First-principles data

zinc monoxide (ZnO), copper–vacancy defect pair (Cu_Zn–V_Zn), charge -1, spin 1, about Cs symmetry, nucleus: Cu with 4 O at 1.82 to 1.93 Å, part of the defect and with the most spin
functional: PBEsol on HSE06 geometries
remark: transition-metal guests' couplings missed their lab check; much of the isotropic part may be the PAW potential's error; the orbital term is left out, and may be large
Fermi contact contribution to the ⁶³Cu hyperfine coupling: -111 MHz

m-hafnium(IV) oxide, copper atom occupying a hafnium lattice site, charge -2, spin 1/2, about C1 symmetry, nucleus: Cu with 4 O at 1.91 to 2.11 Å, part of the defect and with the most spin
functional: PBEsol on HSE06 geometries
remark: transition-metal guests' couplings missed their lab check; much of the isotropic part may be the PAW potential's error; the orbital term is left out, and may be large
Fermi contact contribution to the ⁶³Cu hyperfine coupling: -225 MHz

anatase TiO2 in I41/amd, Cu on Ti's site, charge 0, spin 3/2, about C2v symmetry, nucleus: Cu with 6 O at 1.96 to 2.02 Å, part of the defect and with the most spin
functional: HSE06
remark: transition-metal guests' couplings missed their lab check; a lower, rearranged state exists; much of the isotropic part may be the PAW potential's error; the orbital term is left out, and may be large
Fermi contact contribution to the ⁶³Cu hyperfine coupling: -198 MHz

elemental silicon (Si), zinc–copper defect pair (Zn_Si–Cuᵢ), charge +1, spin 1, about C3v symmetry, nucleus: Cu with 1 Zn at 2.34 Å and 6 Si at 2.55 to 2.58 Å, part of the defect, 2.58 Å from the atom with the most spin
functional: r2SCAN on HSE06 geometries
remark: transition-metal guests' couplings missed their lab check; the ground state is unsure; probably depends on the cell's size; much of the isotropic part may be the PAW potential's error; the orbital term is left out, and may be large
Fermi contact contribution to the ⁶³Cu hyperfine coupling: -62.3 MHz

Si2N2O in Cmc21, Cu on Si's site, charge -2, spin 1/2, about C1 symmetry, nucleus: Cu with 1 O at 1.85 Å and 3 N at 1.89 to 2.02 Å, part of the defect and with the most spin
functional: HSE06
remark: transition-metal guests' couplings missed their lab check; much of the isotropic part may be the PAW potential's error; the orbital term is left out, and may be large
Fermi contact contribution to the ⁶³Cu hyperfine coupling: -142 MHz

wurtzite GaN in P63mc, Cu on Ga's site, charge 0, spin 1, about Cs symmetry, nucleus: Cu with 4 N at 1.96 to 1.99 Å, part of the defect and with the most spin
functional: PBEsol on HSE06 geometries
remark: transition-metal guests' couplings missed their lab check; much of the isotropic part may be the PAW potential's error; the orbital term is left out, and may be large
Fermi contact contribution to the ⁶³Cu hyperfine coupling: -114 MHz

α-quartz silicon(IV) oxide, carbon–copper defect pair (C_O–Cuᵢ), charge +1, spin 1, about C1 symmetry, nucleus: Cu with 1 C at 1.90 Å and 3 O at 2.05 to 2.11 Å, part of the defect, 1.9 Å from the atom with the most spin
functional: r2SCAN on HSE06 geometries
remark: transition-metal guests' couplings missed their lab check; the ground state is unsure; much of the isotropic part may be the PAW potential's error; the orbital term is left out, and may be large
Fermi contact contribution to the ⁶³Cu hyperfine coupling: 261 MHz

zinc-blende SiGe, interstitial copper atom, an ordered alloy, charge 0, spin 1/2, about Td symmetry, nucleus: Cu with 4 Si at 2.45 Å and 6 Ge at 2.80 to 2.81 Å, part of the defect and with the most spin
functional: r2SCAN on HSE06 geometries
remark: transition-metal guests' couplings missed their lab check; probably depends on the cell's size
Fermi contact contribution to the ⁶³Cu hyperfine coupling: 1800 MHz
dipolar ⁶³Cu hyperfine coupling A_dip (A∥ = A_iso + 2A_dip): 0.00 MHz

monoclinic zirconium(IV) oxide, copper atom occupying a zirconium lattice site, charge +1, spin 1, about C1 symmetry, nucleus: Cu with 4 O at 1.80 to 1.84 Å, part of the defect, 1.84 Å from the atom with the most spin
functional: r2SCAN on HSE06 geometries
remark: transition-metal guests' couplings missed their lab check; a lower, rearranged state exists
Fermi contact contribution to the ⁶³Cu hyperfine coupling: -49.9 MHz
dipolar ⁶³Cu hyperfine coupling A_dip (A∥ = A_iso + 2A_dip): 11.2 MHz

4H-carborundum in P6₃mc, hexagonal, copper atom occupying a silicon lattice site, 4H polytype, charge +1, spin 1, on the hexagonal site of Si, about C1 symmetry, nucleus: Cu with 4 C at 2.00 to 2.02 Å, part of the defect, 2.01 Å from the atom with the most spin
functional: DD-PBE0 on HSE06 geometries
remark: transition-metal guests' couplings missed their lab check; much of the isotropic part may be the PAW potential's error; the orbital term is left out, and may be large
Fermi contact contribution to the ⁶³Cu hyperfine coupling: -125 MHz

alpha-aluminum(III) oxide, copper atom occupying an aluminum lattice site, charge -1, spin 1/2, about C1 symmetry, nucleus: Cu with 6 O at 1.92 to 2.16 Å, part of the defect and with the most spin
functional: r2SCAN on HSE06 geometries
remark: transition-metal guests' couplings missed their lab check; much of the isotropic part may be the PAW potential's error; the orbital term is left out, and may be large
Fermi contact contribution to the ⁶³Cu hyperfine coupling: -215 MHz